DFT results

Crystal & Symmetry & Method & Result \\
\hline
BaBi$_{4}$Ti$_{2}$Sn$_{2}$O$_{15}$ & Cmc2$_{1}$ & r²SCAN & heat of formation -2.1 eV per atom \\
Ga$_{2}$GeSbAs & Imm2 & r²SCAN+rVV10 & ρ 5.47 g/cc; decomposition energy (negative if stable) 40 meV/atom; cohesive energy (E$_{coh}$) 3.41 eV per atom \\
NbGe & Cmcm & r²SCAN & heat of formation -0.3 eV per atom \\
SF$_{4}$(210) surface & Fdd2 & r²SCAN+rVV10 & surface energy 0.1 J/m² \\